Simulation summary

When the aqueous cleavage of the Ge-O bond of GeH3-OH by HF2⁻ (3 further explicit waters, etchant at 1 mol/L, associative path) is calculated with PBE0-D3(BJ)/SMD//B3LYP-D4 (remark: this method missed its lab check; rough, as its top isn't a saddle), the Gibbs energy barrier at 25 °C (largest rise from the reactants or any minimum reached first) is 57.0 kJ/mol and the log10 of the Eyring rate per bond in s⁻¹ (25 °C, 1 mol/L of etchant) is 2.8.
We ran r2SCAN meta-GGA on a 180° ferroelectric domain wall lying in the (11-20) plane of wurtzite AlN (armchair 180° wall, a-lattice strained biaxially by +4%, ⊥ P_s) (remark: not checked against measurements) and found that its wall energy is 230.6 mJ/m², its barrier for the whole wall to move one step is 199.7 mJ/m² and its change in polarization across the wall is 232.7 μC/cm².
We ran r2SCAN meta-GGA on a vacancy on the oxygen sublattice in baddeleyite-type hafnia (at the O site with 4 Hf neighbors (average distance 2.20 Å), spin moment 1 μB in the -1 charge state and 2 μB in the -2 charge state) (remark: the spin is unsure; one charge would lose its carrier to a band; the host also self-traps holes; such values missed their lab check) and found that its emission width at 0 K (hole capture at charge -2) is 0.42 eV.
We ran r2SCAN+rVV10//rev-vdW-DF2 on PCH3 adsorbed on Cu(111) (remark: the same calculation in rev-vdW-DF2 missed its lab check) and found that its formation energy (against CH4(g), PH3(g) and H2(g)) is -0.54 eV.
When the reaction O-H* + HfCp(OMe)3 → O-Hf(OMe)3* + CpH (HfCp(OMe)3 = (cyclopentadienyl)trimethoxohafnium) on amorphous Ta2O5 with 4.7 OH per nm² (1.27 nm² cell, gas at 10 Pa) is calculated with transition-state theory on optB88-vdW//r2SCAN+rVV10 (remark: r2SCAN+rVV10 missed its lab check on sticking probabilities; includes a rearrangement of the surface; one patch of a glass that a learned potential made; the slab has a lower form; with estimated vibrations), the log10 of the net rate per site in s⁻¹, ignoring competing reactions (150 °C) is 4.1, the log10 of the net rate per site in s⁻¹, ignoring competing reactions (250 °C) is 4.1, the log10 of the net rate per site in s⁻¹, ignoring competing reactions (350 °C) is 3.9 and the log10 of the net rate per site in s⁻¹, ignoring competing reactions (450 °C) is 3.0.
We ran r2SCAN-D4//ωB97X-D3(BJ) on the gas-phase dissociative ionization e⁻ + AlCl(NMe3) → Al(NMe3) + Cl⁺ + 2 e⁻ (remark: not checked against measurements) and found that its thermochemical threshold energy at 0 K is 18.14 eV.
We ran HSE06 hybrid DFT on an interstitial copper atom next to silicon-site boron in low quartz (silica) (ground-state configuration in each charge state) (remark: not checked against measurements) and found that its transition level above valence band (+1/0) is 2.73 eV, its pressure coefficient of the transition level's height above the valence band (+1/0) is 36 meV/GPa and its pressure coefficient of the transition level's depth below the conduction band (+1/0) is 69 meV/GPa.
When an O atom (of a hydroxyl; neighbours Ga at 2.09 Å (which has 5 O), In at 2.11 Å (5 O), Zn at 2.23 Å (5 O); H at 0.991 Å; 0.99 Å from the defect) at interstitial H (charge +1; as a hydroxyl; nearest metals In at 2.5 Å, Ga at 2.6 Å, Ga at 2.7 Å, Zn at 2.7 Å and In at 3.0 Å) in amorphous-phase InGaZnO4 (broadened by 1 eV, energy scale aligned to the experimental peak of ZnO) is calculated with LAK with a full core hole on r2SCAN geometries (remark: not checked against measurements; a learned potential made the glass), the peak cross-section of the O K-edge absorption (1st of 2 peaks) is 1.21 Mb and the peak cross-section of the O K-edge absorption (2nd of 2 peaks) is 1.20 Mb.
When dissociation of adsorbed Mo(CH3NCH2) into Mo* and CH3NCH2* on Mo(110) is calculated with harmonic transition-state theory on rev-vdW-DF2 (remark: this method missed its lab check on barriers), the log10 of the forward rate constant in s⁻¹ (200 °C) is 7.8, the log10 of the forward rate constant in s⁻¹ (300 °C) is 8.7, the log10 of the forward rate constant in s⁻¹ (400 °C) is 9.4 and the log10 of the backward rate constant in s⁻¹ (300 °C, per site at unit coverages) is 7.0.
When decomposition of surface-bound Ru(cyclo-C(CH2CH2)CHCHCHCH) to adsorbed Ru and adsorbed cyclo-C(CH2CH2)CHCHCHCH on ruthenium (10-11) is calculated with harmonic transition-state theory on optB88-vdW//rev-vdW-DF2 (remark: the same calculation in rev-vdW-DF2 missed its lab check on barriers; DFT didn't follow the whole path), the log10 of the forward rate constant in s⁻¹ (200 °C) is -2.8, the log10 of the forward rate constant in s⁻¹ (300 °C) is -0.2, the log10 of the forward rate constant in s⁻¹ (400 °C) is 1.6 and the log10 of the backward rate constant in s⁻¹ (300 °C, per site at unit coverages) is -1.1.
When amorphous In-Zn oxide (In:Zn = 1:1) is calculated with HSE06 hybrid DFT (remark: a learned potential made the glass), the share of the lowest empty state on In is 31 %, the share of the lowest empty state on Zn is 20 % and the share of the lowest empty state on O is 49 %.
When the reaction Zr* + 4 F* + 3 SiCl4(g) → Zr vacancy + ZrFCl3(g) + 3 SiFCl3(g) at a top Zr atom (originally bonded to 6 F) on β-ZrF4(100) (1.54 nm² cell) is calculated with RPBE//r2SCAN+rVV10 (remark: r2SCAN+rVV10 missed its lab check on which materials etch), the overall reaction energy per atom removed is -0.01 eV.